First-principles data

Formula & Space group & Case & Method & Remark & Formation energy relative to that of another arrangement of the same pair [eV] & Formation energy relative to the most stable C site in the extreme Zr-rich limit, where a native defect has zero formation energy [eV] & Formation energy relative to the most stable C site in the extreme Al-rich limit, where a native defect has zero formation energy [eV] & Formation energy above that of the most favorable C site, for chemical potentials at the middle of their allowed range [eV] \\
\hline
ZrAl & Cmcm & interstitial C next to a vacancy of Zr, in a hole beside the vacant site & RPBE & not checked against measurements & -0.62 & 3.12 & 1.94 & 2.53 \\